Simulation summary

Formula	Symmetry	System	experiment	Method	Remark	Magnetic moment [μB per atom]
L12-ordered NiPt3	-	-	-	DFT (PBEsol)	doubtful	0.32
Cu1 F6 Mn1	R-3	-	-	r2SCAN meta-GGA	not the ground state	0.50
Co4MnFe3	Im-3m	-	-	DFT-LDA	-	2.30
Nb2Co3Pd	C2	-	-	PBEsol+SOC	-	0.34
Mn2CoSn3	Cmmm	-	-	r2SCAN meta-GGA	-	1.35
Co4 Ni1	I4/m	-	-	DFT (PBEsol)	-	1.41
Mg1 Ni1 O2	Pmmm	-	-	r2SCAN meta-GGA	-	0.00
Au5 Cr1	Pmmm	-	-	AM05	-	0.00
Co2 Ga1 Ge1 Sr2	P4mm	in the unit cell of Sr2Ir2GaGe	-	optB86b-vdW	-	0.11
Co4 Fe1 Zr1	F-43m	-	-	DFT (PBEsol)	-	1.25
Sr2Pd2Mn2Si3Ge	C2	-	-	DFT (PBEsol)	-	0.56
Al1 Cl6 Ru1	R-3m	uniaxial strain ε = +2% along [0001]	-	r2SCAN+rVV10	not the ground state	0.00
Mn1 Pb1 Se1 Te1	Pmn21	-	-	HSE06 hybrid DFT	not the ground state	1.25
Cl5 Fr2 Mo1 O1	I4mm	-	-	TPSS	-	0.11
Ag2 Ni1 Pd2	P2/m	-	-	HSE06 hybrid DFT	-	0.21
Co1 Ge1	Pnma	in the unit cell of CoSi	-	DFT-LDA	-	0.00
hexagonal MnCoGe	P63/mmc	uniaxial ε_[11-20] = +3%, ε⊥ = 0	unstrained MnCoGe (Ni2In type, P63/mmc): saturation moment per atom = 0.9 μB	r2SCAN meta-GGA	-	1.46
Gd1 O2 Sc1	R-3m	-	-	r2SCAN meta-GGA	-	1.75
In1 Ni3	P63/mmc	(11-20) biaxial strain, ε∥ = +4.5%, ε⊥ = 0	-	DFT (PBEsol)	-	0.15
Ag1 Mg2 Ti3	P4/mmm	-	-	WC	-	0.24
Ce1 Hg4 Sr3	Im-3m	-	-	DFT (PBEsol)	-	0.14
Cs3 Cu1 F6	P-1	pressurized to 6 GPa	-	HISS	-	0.20
La1 O6 Ra2 Ru1	Fm-3m	-	-	r2SCAN+rVV10	not the ground state	0.30
AlB2-type CrB2	-	-	-	LDA (VWN)	-	0.26
FeLa2TiO6	P21/c	-	-	r2SCAN meta-GGA	-	0.40
MoMnIrNi	Pmmm	-	-	optB86b-vdW	doubtful	0.41
Al1 Mg1 Ru1	Pmmm	-	-	r2SCAN meta-GGA	-	0.11
CaNi3Zn2	P6/mmm	on the lattice of CaNi3Al2	-	TASK	-	0.00
Mo3Co2Ni	P-6m2	-	-	PBEsol+SOC	-	0.15
Cs2 I6 K1 Mo1	Fm-3m	-	-	PBEsol+SOC	-	0.30
Mo3 S4 Se2	Cm	in the unit cell of Hf3S4Se2	-	r2SCAN+rVV10	-	0.24
Al1 As4 Ga1 In1 V1	Pm	uniaxial ε_[100] = +2.4%, ε⊥ = 0	-	r2SCAN0	-	0.25